Calculated properties

the gas-phase reaction InMe2(CH2SiMe3) → InMe2 + CH2SiMe3 was studied in r2SCAN-D4//PBE0-D3(BJ) (remark: not checked against measurements), where its BDE at 298 K equals 245.8 kJ/mol. the gas-phase reaction PMe2F → PMe2 + F was studied in ωB97M-V//PBE0-D3(BJ), where its BDE at 298 K equals 505.7 kJ/mol, its ΔG_rxn at 298 K and 1 bar equals 464 kJ/mol, its ΔG_rxn at 500 K and 1 bar equals 436 kJ/mol and its ΔG_rxn at 700 K and 1 bar equals 408 kJ/mol. the gas-phase reaction WMe5 → WMe4 + Me was studied in ωB97M(2)//PBE0-D3(BJ), where its BDE at 298 K equals 183.8 kJ/mol. Within ωB97M(2)//PBE0-D3(BJ), the gas-phase reaction GaEt3(SMe2) → GaEt3 + Me2S (remark: this method missed its lab check) is found to have a BDE at 298 K of 58.2 kJ/mol. Within r2SCAN-D4//PBE0-D3(BJ), the gas-phase reaction BMe3(SMe2) → BMe3 + Me2S (remark: this method missed its lab check) is found to have a BDE at 298 K of 35.3 kJ/mol. Within PBE0-D3(BJ), the gas-phase reaction TaBr5 → TaBr4 + Br is found to have a BDE at 298 K of 274.0 kJ/mol and a ΔS(298 K, 1 bar) for the reaction of 145 J/(mol K). the gas-phase reaction PtF4 → PtF3 + F was studied in ωB97M-V//PBE0-D3(BJ) (remark: not checked against measurements; spin-orbit coupling is treated only roughly), where its BDE at 298 K equals 269.2 kJ/mol, its ΔG_rxn at 298 K and 1 bar equals 224 kJ/mol, its ΔG_rxn at 500 K and 1 bar equals 194 kJ/mol and its ΔG_rxn at 700 K and 1 bar equals 164 kJ/mol. the gas-phase reaction Pd(dmae)2 → Pd(dmae) + dmae (dmae: 2-dimethylaminoethoxo) was studied in ωB97M-V//PBE0-D3(BJ) (remark: not checked against measurements; unsure, as CCSD(T) disagrees), where its BDE at 298 K equals 391.2 kJ/mol, its ΔG_rxn at 298 K and 1 bar equals 317 kJ/mol, its ΔG_rxn at 500 K and 1 bar equals 266 kJ/mol and its ΔG_rxn at 700 K and 1 bar equals 215 kJ/mol. the gas-phase reaction CoBr → Co + Br was studied in CCSD(T)//PBE0-D3(BJ) (remark: a large T1 diagnostic), where its BDE at 298 K equals 270.0 kJ/mol. Within CCSD(T)//PBE0-D3(BJ), the gas-phase reaction Si(tBu)(OMe)3 → Si(OMe)3 + tBu is found to have a BDE at 298 K of 368.7 kJ/mol. Within r2SCAN-D4//PBE0-D3(BJ), the gas-phase reaction ZnHI → ZnI + H is found to have a BDE at 298 K of 314.6 kJ/mol. the gas-phase reaction Se(NMe2)2 → Se(NMe2) + NMe2 was studied in CCSD(T)//PBE0-D3(BJ) (remark: not checked against measurements), where its BDE at 298 K equals 187.1 kJ/mol. the gas-phase reaction YCp2(OtBu) → YCp2 + OtBu was studied in CCSD(T)//PBE0-D3(BJ) (remark: not checked against measurements; the program warned about an electronic state), where its BDE at 298 K equals 499.6 kJ/mol. Within ωB97M(2)//PBE0-D3(BJ), the gas-phase reaction TaMeCl4 → TaCl4 + Me is found to have a BDE at 298 K of 232.6 kJ/mol. Within CCSD(T)//PBE0-D3(BJ), the gas-phase reaction AsMe2(SMe) → AsMe2 + SMe (remark: not checked against measurements) is found to have a BDE at 298 K of 252.3 kJ/mol. the gas-phase reaction Ti(nBu)Cl3 → TiCl3 + nBu was studied in PBE0-D3(BJ), where its BDE at 298 K equals 202.0 kJ/mol and its ΔS(298 K, 1 bar) for the reaction equals 187 J/(mol K). the gas-phase reaction ScCl2(hmds) → ScCl2 + hmds (hmds: bis(trimethylsilyl)amido) was studied in CCSD(T)//PBE0-D3(BJ) (remark: not checked against measurements), where its BDE at 298 K equals 518.2 kJ/mol. Within PBE0-D3(BJ), the gas-phase reaction Zr(NH2)3(NMe2) → Zr(NH2)2(NMe2) + NH2 (remark: not checked against measurements) is found to have a BDE at 298 K of 397.8 kJ/mol and a ΔS(298 K, 1 bar) for the reaction of 150 J/(mol K). the gas-phase reaction GaH(NMe2)2 → GaH(NMe2) + NMe2 was studied in ωB97M-V//PBE0-D3(BJ) (remark: not checked against measurements), where its BDE at 298 K equals 312.1 kJ/mol, its ΔG_rxn at 298 K and 1 bar equals 256 kJ/mol, its ΔG_rxn at 500 K and 1 bar equals 216 kJ/mol and its ΔG_rxn at 700 K and 1 bar equals 177 kJ/mol. Within ωB97M-V//PBE0-D3(BJ), the gas-phase reaction VPh4 → VPh3 + Ph (remark: not checked against measurements) is found to have a BDE at 298 K of 249.5 kJ/mol, a ΔG_rxn at 298 K and 1 bar of 192 kJ/mol, a ΔG_rxn at 500 K and 1 bar of 152 kJ/mol and a ΔG_rxn at 700 K and 1 bar of 112 kJ/mol. the gas-phase reaction HfCl3(OCH2CF3) → HfCl3 + OCH2CF3 was studied in PBE0-D3(BJ) (remark: not checked against measurements), where its BDE at 298 K equals 492.2 kJ/mol and its ΔS(298 K, 1 bar) for the reaction equals 178 J/(mol K). the gas-phase reaction AlHCl2 → AlCl2 + H was studied in ωB97M(2)//PBE0-D3(BJ) (remark: not checked against measurements), where its BDE at 298 K equals 351.6 kJ/mol. the gas-phase reaction SnMe2(NH2)2 → SnMe(NH2)2 + Me was studied in ωB97M(2)//PBE0-D3(BJ), where its BDE at 298 K equals 285.2 kJ/mol. Within PBE0-D3(BJ), the gas-phase reaction SbMe2(NiPr2) → SbMe2 + NiPr2 (remark: not checked against measurements) is found to have a BDE at 298 K of 204.8 kJ/mol and a ΔS(298 K, 1 bar) for the reaction of 194 J/(mol K). the gas-phase reaction La(SMe)3 → La(SMe)2 + SMe was studied in r2SCAN-D4//PBE0-D3(BJ) (remark: not checked against measurements), where its BDE at 298 K equals 367.7 kJ/mol. Within PBE0-D3(BJ), the gas-phase reaction RuCl3 → RuCl2 + Cl (remark: not checked against measurements; spin-orbit coupling is treated only roughly) is found to have a BDE at 298 K of 242.4 kJ/mol and a ΔS(298 K, 1 bar) for the reaction of 103 J/(mol K). Within r2SCAN-D4//PBE0-D3(BJ), the gas-phase reaction Si(OH)4 → Si(OH)3 + OH (remark: not checked against measurements) is found to have a BDE at 298 K of 547.7 kJ/mol. Within ωB97M-V//PBE0-D3(BJ), the gas-phase reaction Zr(OMe)4(PMe3) → Zr(OMe)4 + PMe3 (remark: not checked against measurements) is found to have a BDE at 298 K of 42.2 kJ/mol, a ΔG_rxn at 298 K and 1 bar of 1 kJ/mol, a ΔG_rxn at 500 K and 1 bar of -30 kJ/mol and a ΔG_rxn at 700 K and 1 bar of -61 kJ/mol. the gas-phase reaction GaMe2Et → GaMe2 + Et was studied in PBE0-D3(BJ) (remark: not checked against measurements), where its BDE at 298 K equals 283.2 kJ/mol and its ΔS(298 K, 1 bar) for the reaction equals 176 J/(mol K). Within CCSD(T)//PBE0-D3(BJ), the gas-phase reaction TeCl(NMe2) → TeCl + NMe2 (remark: not checked against measurements; spin-orbit coupling is treated only roughly) is found to have a BDE at 298 K of 200.2 kJ/mol. the gas-phase reaction B(OSiMe3)3 → B(OSiMe3)2 + OSiMe3 was studied in ωB97M-V//PBE0-D3(BJ) (remark: not checked against measurements), where its BDE at 298 K equals 633.5 kJ/mol, its ΔG_rxn at 298 K and 1 bar equals 567 kJ/mol, its ΔG_rxn at 500 K and 1 bar equals 519 kJ/mol and its ΔG_rxn at 700 K and 1 bar equals 471 kJ/mol. the gas-phase reaction CdH → Cd + H was studied in r2SCAN-D4//PBE0-D3(BJ), where its BDE at 298 K equals 94.8 kJ/mol.